Calculated properties

SrDy2O4 (space group Pnma), (001) surface | r2SCAN (remark: 4f levels left out) | ionization potential (IP): 5.4 eV